Calculated properties

Compound, System, Functional, Remark, Result
"OH-terminated α-cristobalite SiO2(101), 4.9 single SiOH/nm²", "reaction O-V(NMe2)3* → O-VH(NMe2)2* + MeN=CH2 (β-hydride elimination; following O-H* + V(NMe2)4 → O-V(NMe2)3* + HNMe2; the grafted V is bonded to one O of the surface), periodic surface cell, 1.63 nm²", HSE06-D3(BJ)//r2SCAN+rVV10, not checked against measurements; the reference surface isn't in its lowest form, "activation barrier (from the start of the path) 2.36 eV; reverse barrier (from the adsorbed products) 0.71 eV; overall barrier (largest rise from any state to a later one, desorption included) 2.42 eV"
gaseous Rh(CO)(PF3), name: carbonyl(trifluorophosphine)rhodium, G0W0@ωB97X-D3(BJ)//ωB97X-D3(BJ), not checked against measurements, "binding energy of occupied level 1 (counted from the highest, with levels of like energy grouped) 8.1 eV; binding energy of occupied level 2 (counted from the highest, with levels of like energy grouped) 8.5 eV; binding energy of occupied level 3 (counted from the highest, with levels of like energy grouped) 9.1 eV; binding energy of occupied level 4 (counted from the highest, with levels of like energy grouped) 9.5 eV; binding energy of occupied level 5 (counted from the highest, with levels of like energy grouped) 10.1 eV; binding energy of occupied level 6 (counted from the highest, with levels of like energy grouped) 10.3 eV"